Simulation summary

| Crystal | Space group | System | Theory | Remark | Result |
|---|---|---|---|---|---|
| C2GaNb4P | P-6m2 | - | DFT (PBEsol) | without LO-TO splitting | top zone-centre optical mode 639 1/cm |
| sulvanite-type Cu3TaS4 | P-43m | - | PET-MAD-S 1.6 (machine-learned potential) | - | ΔHf -0.75 eV/atom |
| Al2CuIr2Ni | P4mm | -3.6% uniaxial deformation along [110] | DFT (r2SCAN) | - | D(E) averaged from about 0.4 eV below to about 0.4 eV above EF 0.509 states/eV per atom; strain energy Es 16.23 meV/atom; stress along the uniaxial loading direction (positive for tension) -11.02 GPa |
| Pd2Au5AgHg | P-1 | P-1 order with 100% unlike pairs | r2SCAN-L | - | D(E) averaged from about 0.4 eV below to about 0.4 eV above EF 0.330 states/eV per atom |